Simulation summary

Task: estimate the LAK ΔSCF on r2SCAN geometries result for the metal atom (of those within 4 Å) whose 1s level changes most at an O vacancy (charge +2) in am-InGaZnO4 (remark: not checked against measurements; a learned potential made the glass; without the cell's charged background, about 0.2 eV higher per unit of positive charge; some sites include a lasting rearrangement of the glass).
Answer: avg. ΔBE(Ga 2p) (11 Ga sites, vs. mean Ga BE of the defect-free film) 0.49 eV, minimum Ga 2p core-level shift (CLS) across 11 Ga sites, referenced to the mean Ga binding energy in the defect-free film -0.10 eV, highest Ga 2p core-level shift among 11 Ga sites, relative to the mean Ga 2p binding energy of the defect-free film 0.90 eV, avg. ΔBE(In 3d) (21 In sites, vs. mean In BE of the defect-free film) 0.42 eV, minimum In 3d core-level shift (CLS) across 21 In sites, referenced to the mean In binding energy in the defect-free film -0.18 eV and highest In 3d core-level shift among 21 In sites, relative to the mean In 3d binding energy of the defect-free film 0.89 eV